[GGA-PBE] Ga3O4 (space group Imma), on the lattice of Al3O4: mean distance to the closest neighbouring atom = 1.931 angstrom, average Ga-site bond length (first coordination sphere) = 1.961 angstrom
[LDA] S (space group P3121) (remark: doubtful: it relaxed to a cell whose proportions differ from the given one's by over 8%; without LO-TO splitting): highest-frequency Γ mode without LO–TO splitting = 438 cm^-1; vs measured: S (orthorhombic (rhombic), Fddd): highest zone-centre phonon 477 cm⁻¹ (100 K, Raman-active Ag internal mode, Raman scattering)
[revPBE+D3(BJ)] RbNaO8I2 (space group R-3m): hole effective mass mh* harmonically averaged over directions = 3.183 mₑ
[GGA-PBE] PtCoNi2Si4 (space group Pm, monoclinic): mean atomic volume = 12.9 A^3/atom